{"formula": "gaseous PCl5", "case": "name: phosphorus pentachloride", "xc": "ωB97M-V//ωB97X-D3(BJ)", "vertical ionisation energy (VIE) [eV]": 10.93}
{"formula": "gaseous c-C5H10", "case": "name: cyclopentane", "xc": "CCSD(T)//ωB97X-D3(BJ)", "vertical ionisation energy (VIE) [eV]": 11.42, "adiabatic ionization energy (AIE) [eV]": 10.26}
{"formula": "gaseous GaMe(tBu)", "case": "name: (tert-butyl)(methyl)gallium", "xc": "CCSD(T)//ωB97X-D3(BJ)", "remark": "not checked against measurements", "vertical ionisation energy (VIE) [eV]": 6.68, "adiabatic ionization energy (AIE) [eV]": 5.78, "EA_v [eV]": 0.81, "AEA [eV]": 1.19, "vertical detachment energy of the anion [eV]": 1.45}
{"formula": "gaseous ZnMe", "case": "name: methylzinc", "xc": "B2GP-PLYP-D3(BJ)//ωB97X-D3(BJ)", "remark": "not checked against measurements", "vertical ionisation energy (VIE) [eV]": 7.30, "adiabatic ionization energy (AIE) [eV]": 7.23, "EA_v [eV]": 0.69, "AEA [eV]": 0.76, "vertical detachment energy of the anion [eV]": 0.80}
{"formula": "gaseous Mo(PF3)4", "case": "name: tetrakis(trifluorophosphine)molybdenum", "xc": "PBE0-D3(BJ)//ωB97X-D3(BJ)", "remark": "not checked against measurements", "vertical ionisation energy (VIE) [eV]": 8.89, "adiabatic ionization energy (AIE) [eV]": 8.19, "EA_v [eV]": 1.90, "AEA [eV]": 2.32, "vertical detachment energy of the anion [eV]": 2.80}
{"formula": "gaseous InCl2(NHtBu)", "case": "name: (tert-butylamido)dichloroindium", "xc": "B2GP-PLYP-D3(BJ)//ωB97X-D3(BJ)", "remark": "not checked against measurements", "vertical ionisation energy (VIE) [eV]": 9.05, "EA_v [eV]": 0.41, "AEA [eV]": 1.73, "vertical detachment energy of the anion [eV]": 2.95}
{"formula": "gaseous Zn(OEt)2", "case": "name: diethoxozinc", "xc": "ωB97M-V//ωB97X-D3(BJ)", "remark": "not checked against measurements", "vertical ionisation energy (VIE) [eV]": 9.57, "adiabatic ionization energy (AIE) [eV]": 9.13, "AEA [eV]": 0.41, "vertical detachment energy of the anion [eV]": 1.75}
{"formula": "gaseous FeF2(CO)2", "case": "name: dicarbonyldifluoroiron", "xc": "B2GP-PLYP-D3(BJ)//ωB97X-D3(BJ)", "remark": "not checked against measurements", "vertical ionisation energy (VIE) [eV]": 9.41, "EA_v [eV]": 0.33}